Calculations on Cu3TiO4 (P21/c) with r2SCAN+U yield a total magnetic moment per atom of 0.00 μB per atom.
With r2SCAN+rVV10, we obtain for Rb2NaVSe4 (Fddd) a Rb 4p PDOS per atom integrated over occupied states of 6.0, an occupied Rb 4p band center relative to the valence band maximum of -10.43 eV, a V 3d PDOS per atom integrated over occupied states of 3.7, an occupied V 3d band center relative to the valence band maximum of -1.99 eV, a Se 4p PDOS per atom integrated over occupied states of 4.8 and an occupied Se 4p band center relative to the valence band maximum of -1.55 eV.
Calculations on Hf2NbFe (P4/mmm) with r2SCAN meta-GGA yield an imaginary dielectric function ε2 (interband only) at 3 eV of 17 and an imaginary dielectric function ε2 (interband only) at 5 eV of 12.
With r2SCAN+rVV10, we obtain for PtTeBr2 (P-1) a hole effective mass at 19° from [11−1] of 0.71 mₑ, a hole effective mass at 26° from [1−11] of 1.1 mₑ and a hole effective mass at 17° from [011] of 1.9 mₑ.
Calculations on Bi2PdO4 (I4cm) with r2SCAN meta-GGA yield an imaginary dielectric function ε2 (interband only) at 0.5 eV of 0.01, an imaginary dielectric function ε2 (interband only) at 0.75 eV of 0.62, an imaginary dielectric function ε2 (interband only) at 1 eV of 1.2, an imaginary dielectric function ε2 (interband only) at 1.25 eV of 1.6, an imaginary dielectric function ε2 (interband only) at 1.5 eV of 1.8 and an imaginary dielectric function ε2 (interband only) at 2 eV of 1.8.
With r2SCAN meta-GGA, we obtain for LaRu2Zn2B (P4/mmm) a nearest-neighbour Ru–B distance of 2.10 angstrom, a nearest-neighbour Ru–Zn distance of 2.56 angstrom and a nearest-neighbour La–B distance of 2.78 angstrom.
Calculations on LiNbO3 (Pnma) with r2SCAN meta-GGA yield a density-of-states mass of conduction electrons of 1.7 mₑ, a conduction band effective density of states Nc at 300 K of 5.7e+19 cm^-3, an energy separation between the two lowest conduction bands of 0.00 eV, a mh* of 3.1 mₑ, a hole density-of-states effective mass of 12 mₑ and a Nv at 300 K of 1e+21 cm^-3.
Calculations on Ca2TaWO6 (P21/m) with r2SCAN+U yield a V/N of 12.3 A^3/atom.